Simulation summary

Calculations on the complex formed by In-site Ti and O-site N in c-indium oxide (charge +1, spin 1/2, on the In site with 6 O at a mean 2.19 Å, about C1 symmetry, nucleus: In with 6 O at 2.11 to 2.27 Å, 4.18 Å from the atom with the most spin) with DD-PBE0 on HSE06 geometries (remark: this charge is never the stable one; the isotropic part lacks core polarization) yield an A_iso(¹¹⁵In) of -14.4 MHz and an anisotropic ¹¹⁵In hyperfine interaction constant b (A∥ = a + 2b) of 0.98 MHz.
Calculations on In on the P site in zinc-blende indium phosphide [F-43m] (charge +2, spin 1, about C3v symmetry, nucleus: In with 4 P at 2.54 to 2.57 Å, 6.49 Å from the atom with the most spin, mean of 6 alike) with r2SCAN on HSE06 geometries (remark: the ground state is unsure; the isotropic part lacks core polarization; in a test radical the isotropic part was over 25% off the all-electron value) yield an A_iso(¹¹⁵In) of 20.7 MHz and an anisotropic ¹¹⁵In hyperfine interaction constant b (A∥ = a + 2b) of 3.50 MHz.